Cl substituting for Al at the Σ5 (310)[001] symmetric tilt grain boundary in CsCl-type IrAl, one solute atom per 0.85 nm² by DFT (PBEsol) (remark: not checked against measurements; the solute relaxes over 1 Å off that site) -> segregation energy from a substitutional site in bulk IrAl (negative if bound) (most stable site) -2.04 eV